DFT results

[DFT (PBE)] Ca₂O₅Te (No. 15), in the Pb₂TeO₅ lattice (remark: doubtful): directionally averaged hole effective mass (harmonic mean) = 4.189 mₑ